Computed values

[r²SCAN] NiFeVO₅ (space group C2/c, monoclinic): mean altermagnetic splitting = 0.064 eV, largest altermagnetic splitting = 0.33 eV
[r²SCAN+U] rutile-type manganous fluoride: mean altermagnetic splitting = 0.058 eV, lead of the best altermagnetic order over the best other = 5.1 meV per magnetic atom